DFT results

According to HSE06, Al3Ga3S6TeSe2 (Cm) (+1% biaxial strain in the (001) plane) has an electron effective mass m* of 0.27 m_0.

According to r2SCAN, LiFeBr$_2$I$_2$ (C2, no. 5) (-0.75% isotropic strain within the (001) plane) has an electron effective mass m* of 4.66 m_0.

At the MS-PBEl level, Cs$_2$ScI$_5$ (P4/mmm, no. 123) (-0.75% strain applied along the [001] axis) shows an electron effective mass m* of 2.98 m_0.

At the r2SCAN+D3(BJ) level, C$_4$H$_{10}$N$_2$O$_4$ (Pccn, no. 56) (-1% isotropic strain within the (010) plane) shows an electron effective mass m* of 3.09 m_0.

According to rev-vdW-DF2, beta-PbO (Pbcm, no. 57) (+2.4% isotropic strain within the (100) plane) has an electron effective mass m* of 0.34 m_0.

According to HSE06, NaYAg2Cl6 (R3) (at 6 GPa) has an electron effective mass m* of 0.43 m_0.

At the TASK level, WTe$_2$ (P$\bar{6}$m2, no. 187) (under biaxial strain of -1.5% in the (0001) plane, other dimensions fixed) shows an electron effective mass m* of 0.46 m_0.

According to mBJ, NaGaTe2 (Cccm) has an electron effective mass m* of 0.51 m_0.